Calculated properties

At the r2SCAN level, Ni0.56Ir0.28P0.16 glass (remark: a learned potential made the glass) shows an electrical resistivity at 300 K from the Kubo-Greenwood formula of 117 μΩ-cm. According to r²SCAN+rVV10, amorphous Nb0.92Bi0.08O2.42 (remark: a learned potential made the glass) has an average cation coordination number of 5.556, an average bond length of 1.981 Å and an energy of formation from the elements of -2.752 eV per atom. According to r2SCAN, amorphous Co79Hf15Mo6 (remark: a learned potential made the glass) has a harmonic heat capacity at 100 K of 0.188 J/(g K), a harmonic heat capacity at 150 K of 0.243 J/(g K), a harmonic heat capacity at 200 K of 0.270 J/(g K), a harmonic heat capacity at 250 K of 0.285 J/(g K), a harmonic heat capacity at 300 K of 0.293 J/(g K) and a harmonic heat capacity at 400 K of 0.302 J/(g K). According to r²SCAN+rVV10, amorphous Zn0.71In0.29O1.15 (remark: a learned potential made the glass) has a harmonic heat capacity at 100 K of 0.209 J/(g K), a harmonic heat capacity at 150 K of 0.297 J/(g K), a harmonic heat capacity at 200 K of 0.362 J/(g K), a harmonic heat capacity at 250 K of 0.408 J/(g K), a harmonic heat capacity at 300 K of 0.441 J/(g K) and a harmonic heat capacity at 400 K of 0.480 J/(g K). At the r²SCAN+rVV10 level, amorphous Sn0.8Al0.2O1.9 (remark: a learned potential made the glass) shows a Born effective charge averaged over Al atoms of 3.00 e, a Born effective charge averaged over O atoms of -2.04 e and a Born effective charge averaged over Sn atoms of 4.11 e. At the r²SCAN+rVV10 level, non-crystalline Si₂₂Ge₁₉As₇Se₅₂ (remark: a learned potential made the glass) shows a Born effective charge averaged over As atoms of -0.61 e, a Born effective charge averaged over Ge atoms of 1.59 e, a Born effective charge averaged over Se atoms of -1.43 e and a Born effective charge averaged over Si atoms of 2.18 e. According to r²SCAN+rVV10, amorphous Ge0.42Se0.23S0.35 (remark: a learned potential made the glass) has a high-frequency dielectric constant ε∞ of 7.52 and a static dielectric constant of 13.2. According to r²SCAN+rVV10, amorphous Al0.63Si0.37O1.685 (remark: a learned potential made the glass) has a density (d) of 2.808 g/cc, an E of 107.370 GPa, an average cation coordination number of 4.281, an average bond length of 1.740 Å and an energy of formation from the elements of -3.089 eV per atom.